{"formula": "AuAg₃O₂", "sg": "No. 166", "xc": "DFT (r2SCAN)", "static dielectric constant κ": 9.0}
{"formula": "MnMgSi₂O₆", "sg": "No. 15", "xc": "r2SCAN+U and HSE06", "static dielectric constant κ": 7.3}
{"formula": "Mo₂WS₆", "sg": "No. 156", "xc": "r2SCAN and r2SCAN+rVV10", "static dielectric constant κ": 10.9}
{"formula": "LaB₃O₆", "sg": "No. 15", "xc": "DFT (r2SCAN)", "static dielectric constant κ": 8.9}
{"formula": "Tb3CuSnS7", "sg": "P63", "xc": "DFT (r2SCAN)", "static dielectric constant κ": 15.2}
{"formula": "MgLaB₃O₇", "sg": "No. 67", "xc": "DFT (r2SCAN)", "static dielectric constant κ": 12.7}
{"formula": "BiSiTe₃", "sg": "No. 148", "xc": "r2SCAN and r2SCAN+rVV10", "static dielectric constant κ": 25.0}
{"formula": "AgHoSe₂", "sg": "No. 19", "xc": "DFT (r2SCAN)", "static dielectric constant κ": 16.7}
{"formula": "VO₂", "sg": "No. 1", "xc": "r2SCAN+U and HSE06", "static dielectric constant κ": 34.0, "experiment": "VO2 (monoclinic, P21/c): static permittivity = 30 (low-temperature insulating phase, approximate)"}
{"formula": "Te₂Se", "sg": "No. 186", "xc": "r2SCAN and r2SCAN+rVV10", "static dielectric constant κ": 131.0}
{"formula": "HgF2", "sg": "Fm-3m", "xc": "DFT (r2SCAN)", "static dielectric constant κ": 10.6}
{"formula": "KZn(HPO₄)(H₂PO₄)·H₂O", "sg": "No. 2", "xc": "DFT (r2SCAN)", "static dielectric constant κ": 6.0}